Task: estimate the GGA-PBE result for ordered RuGe0.25Si0.75 (space group P21, #4) (fixed Co4GeSi3 cell).
Answer: average distance from each atom to its closest neighbor 2.319 Å and average nearest-neighbor distance at the 13-coordinate Ru site 2.564 Å

Task: estimate the LDA result for ordered NiGa0.5Al0.5 (space group P4/mmm, #123).
Answer: DOS within ~0.2 eV of EF 0.398 states/eV per atom and mean magnitude of the group velocity on the Fermi surface 7.186 10⁵ m/s

Task: estimate the LDA result for InGaPAs (space group P3m1) (-3% uniaxial strain along [0001]).
Answer: minimum optical phonon frequency ω_min at the Γ point (imaginary modes negative) 48.45 cm⁻¹

Task: estimate the r2SCAN+D3(BJ) result for ordered SnS0.6Se1.4 (space group Cm, #8).
Answer: calculated electronic band gap 0.9 eV

Task: estimate the PET-OMAD-S (machine-learned potential) result for ordered CdS0.25Se0.25Te0.5 (space group R3m, #160).
Answer: volume per atom 30 Å3/atom

Q: What does r²SCAN give for BVSe4 (space group Cmmm) (at 15 GPa)?
A: The DOS within ~0.2 eV of EF is 0.377 states/eV per atom, the spin polarisation in the vicinity of the Fermi level is 49.90 % and the largest single-site spin moment (m_max) is 0.670 μ_B.

Q: What does MACE-MPA-0 (machine-learned potential) give for polar orthorhombic ZrO2?
A: The ΔEf is -3.5 eV/atom.
In the lab, ZrO2 (phase not stated) shows a formation enthalpy of -1080 kJ/mol (298 K).

Q: What does WC give for ordered Ta0.4Nb0.6As (space group C2/m, #12) (at 12 GPa) (remark: doubtful: the cells may differ in a second way, such as a distortion that only some of them made, so their differences needn't come from the stated change)?
A: The DOS within ~0.2 eV of EF is 0.429 states/eV per atom.

Task: estimate the r2SCAN+rVV10 result for B2 Fe2 Mg1 (space group I4/mmm, #139) (remark: not the ground state).
Answer: calculated electronic band gap 0.0 eV

Task: estimate the GGA-PBE result for Ag3 Al2 Cu3 (space group R-3m, #166).
Answer: DOS within ~0.2 eV of EF 0.275 states/eV per atom

Q: What does PET-OMat-S (machine-learned potential) give for Ag3 Au1 Sn4 (space group C2/m, #12) (remark: doubtful: it relaxed to a cell whose proportions differ from the given one's by over 8%)?
A: The bulk modulus K is 59 GPa.

Q: What does GGA-PBE give for Br1 Cs1 F2 Tl1 (space group Imm2, #44) (uniaxial strain ε = +2% along [001])?
A: The energy relative to the unstrained structure is 0.643 meV per atom and the σ_uniaxial (tensile > 0) is 0.353 GPa.

Q: What does GGA-PBEsol give for Al1 Fe2 O9 Sc3 (space group Cmmm, #65)?
A: The volume per atom is 10 Å3/atom.

Q: What does GGA-PBE give for Mg3 S5 Se1 Zn3 (space group P3m1, #156)?
A: The directionally averaged hole effective mass (harmonic mean) is 0.447 m_e.

Q: What does LDA (VWN) give for a nanosheet of ordered Hf0.5Zr0.5SnSe4 (biaxial strain ε∥ = +3%) (remark: doubtful)?
A: The DOS within ~0.2 eV of EF is 0.211 states/eV per atom.

Task: estimate the r²SCAN result for ordered CdTe0.5Se0.5 (space group Cm, #8) (uniaxial strain ε = +3% along [010]).
Answer: maximum first-shell Cd–neighbour separation r_max 2.833 Å and mean strain normal to the load axis -1.118 %

Task: estimate the PET-OMat-S (machine-learned potential) result for FeNiGe2 (space group Pmc21).
Answer: bulk modulus K 131 GPa

Task: estimate the GGA-PBEsol result for Nb1 O3 Sn1 (space group Pm-3m, #221) (remark: without LO-TO splitting).
Answer: highest Γ-point phonon frequency 558 cm⁻¹

Task: estimate the GGA-PBE result for Cs1 Cu3 S2 (space group P-3m1, #164) (remark: without LO-TO splitting).
Answer: highest Γ-point phonon frequency 414 cm⁻¹

Task: estimate the MACE-MPA-0 (machine-learned potential) result for AgCoAl (space group I4mm) (+3% biaxial strain in the (001) plane).
Answer: energy relative to the unstrained structure 7.866 meV per atom and average of the two in-plane principal stresses (tension taken as positive) 2.879 GPa

Q: What does GGA-PBE give for Si2 Ta1 Ti1 (space group Pmmm, #47)?
A: The DOS within ~0.2 eV of EF is 0.553 states/eV per atom, the mean magnitude of the group velocity on the Fermi surface is 4.985 10⁵ m/s, the Hill-averaged shear modulus GH is 73.17 GPa, the Young's modulus (Voigt–Reuss–Hill average) is 189.5 GPa, the Poisson's ratio νH in the Hill approximation is 0.295 and the polycrystalline longitudinal elastic wave velocity vl is 5.700 km s⁻¹.

Q: What does GGA-PBEsol give for Al2 Ga1 N6 Sc3 (space group Pmm2, #25)?
A: The volume per atom is 10 Å3/atom.

Q: What does GGA-PBE give for ordered Ta0.5Nb0.5VSi2 (space group Pmmm, #47) (at 8 GPa)?
A: The calculated electronic band gap is 0.0 eV.

Q: What does GGA-PBEsol give for InGaSb2 (space group Pm)?
A: The crystallographic density Dx is 5.629 g cm⁻³ and the average distance from each atom to its closest neighbor is 2.706 Å.